Formula & Symmetry & Functional & Result \\
\hline
chalcopyrite BCuS2 & - & HSE06 & electronic permittivity 6.82; lowest optical vibration at Γ 98 cm⁻¹; highest vibration at Γ, with the longitudinal shift 720 cm⁻¹ \\
bismuth chloride & Pnma & r2SCAN & electronic permittivity 4.50 \\
SBr2 & Cc & r2SCAN & electronic permittivity 4.84 \\
beryllium carbonate & Ama2 & HSE06 & electronic permittivity 2.33; lowest optical vibration at Γ 134 cm⁻¹; highest vibration at Γ, with the longitudinal shift 1774 cm⁻¹ \\
O4Rb2Sr & I-42d & r2SCAN & electronic permittivity 2.66; lowest optical vibration at Γ 62 cm⁻¹; highest vibration at Γ, with the longitudinal shift 829 cm⁻¹ \\
Al2H3O6V & P2_12_12_1 & PBEsol+U & electronic permittivity 3.89; lowest optical vibration at Γ 98 cm⁻¹; highest vibration at Γ, with the longitudinal shift 2524 cm⁻¹ \\
Ba4P4Ti & P-43n & r2SCAN & electronic permittivity 7.72; lowest optical vibration at Γ 39 cm⁻¹; highest vibration at Γ, with the longitudinal shift 390 cm⁻¹ \\
GeK2Sc2Se5 & R3m & r2SCAN & electronic permittivity 7.08 \\